Calculated properties

Within transition-state theory on rev-vdW-DF2//r2SCAN+rVV10, dicarbonyl(cyclopentadienyl)cobalt adsorbed on a full inhibitor layer of (dimethylamino)trimethylsilane (bound by SiMe3(NMe2) + H* → SiC3H9* + C2H7N; 2.8 per nm²), less one molecule per cell, on amorphous SiO2 with 4.1 OH per nm² (1.45 nm² cell, gas at 10 Pa) (remark: not checked against measurements; one patch of a glass that a learned potential made; the slab has a lower form; with estimated vibrations) is found to have a base-10 logarithm of the equilibrium fractional coverage of the intact adsorbate at 250 °C, without reactions of -8.4.